Simulation summary

Formula	Symmetry	Case	Theory	Remark	Surface energy [J m-2]
CrIrGa2(110) surface	Fm-3m, #225	6.4 Å film	LDA	doubtful: it includes the strain energy of another functional's geometry	1.74
ordered Cd0.5Hg0.5S(100) surface	Pna2_1, #33	14.3 Å film	Stillinger-Weber (force field)	-	0.68